DFT-LDA run on K2SrPb2Se4 [C2/m] finished: m_e* = 0.28 m₀
AM05 run on rhombohedral GaBiTe₂ [#166] finished: heat of formation = -0.20 eV per atom
r2SCAN meta-GGA run on rhombohedral BaV₂As₂O₁₁ [#166] finished: lowest optical-branch frequency at the BZ center (negative for an imaginary mode) = -510.1 1/cm
r2SCAN meta-GGA run on trigonal SrScAu₂Ga₂ [#164] (remark: without LO-TO splitting) finished: highest optical phonon frequency at Γ = 219 1/cm
HISS run on orthorhombic ordered TiRh₂Si₀.₅Ge₀.₅ [#65], -0.75% isotropic strain within the (001) plane finished: lowest optical-branch frequency at the BZ center (negative for an imaginary mode) = 42.88 1/cm
HSE06 hybrid DFT run on monoclinic ordered BeZn₁.₅Cd₀.₅SeTe₂ [#5], -2% uniaxial deformation along [100] finished: cell parameter a = 5.750 angstrom, b = 17.99 angstrom, c-axis length = 5.907 angstrom, theoretical density = 5.407 g/cm^3, nearest-neighbor distance averaged over all atoms = 2.495 angstrom, minimum distance from Be to its nearest neighbors = 2.345 angstrom
r2SCAN meta-GGA run on tetragonal AuAg₃ [#139] finished: lowest optical-branch frequency at the BZ center (negative for an imaginary mode) = 90.85 1/cm
r2SCAN+D3(BJ) run on trigonal Hf₂TiTe₆ [#164], +2% biaxial strain parallel to (0001), zero out-of-plane strain finished: density of electronic states g(E) within roughly 0.2 eV on either side of the Fermi level = 0.265 states/eV per atom, ⟨σ_∥⟩ (tension positive) = 1.824 GPa
PBEsol+SOC run on cubic CoPdAs [#216] finished: density of electronic states g(E) within roughly 0.2 eV on either side of the Fermi level = 0.831 states/eV per atom
vdW-DF2 run on cubic ScMoV₄ [#216] finished: density of electronic states g(E) within roughly 0.2 eV on either side of the Fermi level = 1.841 states/eV per atom
rigid-ion Morse (force field) run on zincite (zinc(II) oxide), [1-100] axis strained by +1%, remaining dimensions unchanged finished: elastic strain energy = 0.766 meV/atom, σ_uniaxial (tensile > 0) = 2.109 GPa
HSE06 hybrid DFT run on trigonal Pt₃Au₂Cu [#164] finished: lowest optical-branch frequency at the BZ center (negative for an imaginary mode) = 30.45 1/cm